DFT results

With DFT-LDA, we obtain for a rutile cell of 8 TiO$_2$ formula units with 2 Ti replaced with La and 1 O atom removed (minimum-energy arrangement among those tried, (110) film, biaxial in-plane strain = +2%, P1, ideal rutile coordinate system with a ≤ b) (remark: the same calculation in r2SCAN+rVV10 missed its lab check; the rutile cell is partly reconstructed; for one orientation of the dopants; r2SCAN+rVV10 missed a lab check of how strain shifts anatase's soft mode; undoped rutile TiO2 comes out much too soft) a soft-mode frequency along a of 183 cm-1, a soft-mode frequency along b of 210 cm-1, a soft-mode frequency along c of 210 cm-1, a soft-mode share of the ionic permittivity along a of 0.12, a soft-mode share of the ionic permittivity along b of 0.16 and a soft-mode share of the ionic permittivity along c of 0.14.
Calculations on MgO in the B1 (NaCl) phase ((001) film at 0% biaxial strain, space group Fm-3m, pseudocubic axes a ≤ b) with r²SCAN+rVV10 (remark: this method missed its lab check; r2SCAN+rVV10 missed a lab check of how strain shifts anatase's soft mode) yield a soft-mode frequency along a of 412 cm-1, a soft-mode frequency along b of 412 cm-1, a soft-mode frequency along c of 412 cm-1, a soft-mode share of the ionic permittivity along a of 1, a soft-mode share of the ionic permittivity along b of 1 and a soft-mode share of the ionic permittivity along c of 1.
Calculations on a rutile cell of 8 TiO$_2$ formula units with 2 Ti replaced with Y and 1 O atom removed (film orientation: (001), biaxial strain: 0%, configuration: lowest-energy found, space group: Imm2, axes: ideal rutile (a ≤ b)) with DFT-LDA (remark: the same calculation in r2SCAN+rVV10 missed its lab check; r2SCAN+rVV10 missed a lab check of how strain shifts anatase's soft mode; undoped rutile TiO2 comes out much too soft) yield a soft-mode frequency along a of 251 cm-1, a soft-mode frequency along b of 251 cm-1, a soft-mode frequency along c of 132 cm-1, a soft-mode share of the ionic permittivity along a of 0.30, a soft-mode share of the ionic permittivity along b of 0.30 and a soft-mode share of the ionic permittivity along c of 0.21.
With DFT (PBEsol), we obtain for anatase TiO$_2$ co-doped with 2 Y and 1 W on Ti sites per 8 formula units (lowest in energy of the arrangements tried, cell shape and volume relaxed, space group P1, parent anatase cell axes with a ≤ b) (remark: the same calculation in r2SCAN+rVV10 missed its lab check; the anatase cell is partly reconstructed; the cell is polar, so this may be a frozen ferroelectric's response) a soft-mode frequency along a of 436 cm-1, a soft-mode frequency along b of 132 cm-1, a soft-mode frequency along c of 128 cm-1, a soft-mode share of the ionic permittivity along a of 0.14, a soft-mode share of the ionic permittivity along b of 0.17 and a soft-mode share of the ionic permittivity along c of 0.10.
With DFT (PBEsol), we obtain for perovskite-type CaHfO$_3$ ((001)-oriented film under -1% biaxial strain, space group P21/m, pseudocubic setting with a ≤ b) (remark: the same calculation in r2SCAN+rVV10 missed its lab check; r2SCAN+rVV10 missed a lab check of how strain shifts anatase's soft mode) a soft-mode frequency along a of 187 cm-1, a soft-mode frequency along b of 88 cm-1, a soft-mode frequency along c of 111 cm-1, a soft-mode share of the ionic permittivity along a of 0.23, a soft-mode share of the ionic permittivity along b of 0.18 and a soft-mode share of the ionic permittivity along c of 0.10.
Calculations on perovskite CaTiO3 with 2 La for Ca and 2 Ga for Ti in 8 formula units (one quasi-random cell, stress-free, space group Pm, pseudocubic axes a ≤ b ≤ c) with DFT-LDA (remark: the same calculation in r2SCAN+rVV10 missed its lab check; the perovskite cell's tilts and polarity may come from its cation order; the cell is polar, so this may be a frozen ferroelectric's response) yield a soft-mode frequency along a of 86 cm-1, a soft-mode frequency along b of 81 cm-1, a soft-mode frequency along c of 136 cm-1, a soft-mode share of the ionic permittivity along a of 0.32, a soft-mode share of the ionic permittivity along b of 0.12 and a soft-mode share of the ionic permittivity along c of 0.21.
With DFT (PBEsol), we obtain for perovskite CdSnO3 (stress-free, space group Pnma, pseudocubic axes a ≤ b ≤ c) (remark: the same calculation in r2SCAN+rVV10 missed its lab check) a soft-mode frequency along a of 84 cm-1, a soft-mode frequency along b of 84 cm-1 and a soft-mode frequency along c of 38 cm-1.
Calculations on Ti-site-substituted SrTiO$_3$ in the perovskite structure (1 Zr per 8 f.u.) (stress-free, space group R3, pseudocubic axes a ≤ b ≤ c) with DFT-LDA (remark: the same calculation in r2SCAN+rVV10 missed its lab check; the cell is polar, so this may be a frozen ferroelectric's response; omits the quantum motion that keeps real SrTiO3 non-polar) yield a soft-mode frequency along a of 137 cm-1, a soft-mode frequency along b of 137 cm-1, a soft-mode frequency along c of 137 cm-1, a soft-mode share of the ionic permittivity along a of 0.23, a soft-mode share of the ionic permittivity along b of 0.23 and a soft-mode share of the ionic permittivity along c of 0.23.
With DFT-LDA, we obtain for anatase TiO2 with 1 Sn for Ti in 8 formula units ((101) film at 0% biaxial strain, space group P-42m, the ideal anatase cell's axes) (remark: the same calculation in r2SCAN+rVV10 missed its lab check; r2SCAN+rVV10 missed a lab check of how strain shifts anatase's soft mode) a soft-mode frequency along a of 132 cm-1, a soft-mode frequency along b of 132 cm-1, a soft-mode frequency along c of 310 cm-1, a soft-mode share of the ionic permittivity along a of 0.14, a soft-mode share of the ionic permittivity along b of 0.14 and a soft-mode share of the ionic permittivity along c of 0.35.
With r²SCAN+rVV10, we obtain for rutile-type TiO$_2$ with 2 La on the Ti sublattice and 2 F on the O sublattice per 8-formula-unit cell (lowest-energy arrangement identified, zero stress, space group P1, ideal rutile cell setting with a ≤ b) (remark: this method missed its lab check; the rutile cell is partly reconstructed; undoped rutile TiO2 comes out much too soft) a soft-mode frequency along a of 161 cm-1, a soft-mode frequency along b of 161 cm-1, a soft-mode frequency along c of 97 cm-1, a soft-mode share of the ionic permittivity along a of 0.15, a soft-mode share of the ionic permittivity along b of 0.15 and a soft-mode share of the ionic permittivity along c of 0.22.
With DFT-LDA, we obtain for zinc- and fluorine-doped TiO$_2$ anatase (1 Zn in place of titanium and 2 F in place of oxygen in 8 formula units) (energetically most favorable arrangement found, stress-free (P$\bar{4}$2m), referred to the ideal anatase cell with a ≤ b) (remark: the same calculation in r2SCAN+rVV10 missed its lab check) a soft-mode frequency along a of 67 cm-1, a soft-mode frequency along b of 67 cm-1, a soft-mode frequency along c of 309 cm-1, a soft-mode share of the ionic permittivity along a of 0.10, a soft-mode share of the ionic permittivity along b of 0.10 and a soft-mode share of the ionic permittivity along c of 0.28.
Calculations on a TiO$_2$/GeO$_2$ superlattice (rutile phase, (001) stacking) ((m, n) = (5, 1) cation layers, stress σ = 0, SG C2/m, ideal rutile basis, a ≤ b) with r²SCAN+rVV10 (remark: this method missed its lab check; undoped rutile TiO2 comes out much too soft) yield a soft-mode frequency along a of 75 cm-1, a soft-mode frequency along b of 75 cm-1, a soft-mode frequency along c of 109 cm-1, a soft-mode share of the ionic permittivity along a of 0.23, a soft-mode share of the ionic permittivity along b of 0.23 and a soft-mode share of the ionic permittivity along c of 0.57.